Computed values

[DFT (PBEsol)] intermetallic Ta2MoPd9 [P4/mmm], biaxially strained by +2.4% in the (001) plane: εzz (z normal to the (001) plane) = -2.861 %
[DFT (PBEsol)] AsCd2Cs4Mg2Sb3 [Fmm2], P = 1 GPa: volume per atom = 32.6 Å³/atom
[r2SCAN meta-GGA] magnesium hafnium titanium oxide MgHfTiO5 [Cmc21], biaxially strained by +1.6% in the (001) plane: maximum distance from Hf to its first-shell neighbors = 2.213 angstrom, εzz (z normal to the (001) plane) = -1.045 %
[r2SCAN+rVV10] Ti2VSe6 [C2/m], on the lattice of Mo2VSe6 (remark: doubtful: a missing or small moment may come from starting with too little spin, or none): N(E) within ~0.2 eV of EF = 0.570 states/eV per atom
[HSE06 hybrid DFT] MgCdZn2S4 [I-42m]: volume per atom = 21.9 Å³/atom
[r2SCAN meta-GGA] RuFeP2 [P21/m] (remark: doubtful: it includes the strain energy of another functional's geometry): formation enthalpy = -0.50 eV/atom
[DFT-LDA] C10H8I2N2Pt [C2/c], P = 1.5 GPa (remark: doubtful): directional harmonic mean hole mass ⟨1/mh*⟩⁻¹ = 2.489 m_0
[DFT (PBEsol)] platinum oxide Pt3O4 [Pm-3n]: N(E) within ~0.4 eV of EF = 0.670 states/eV per atom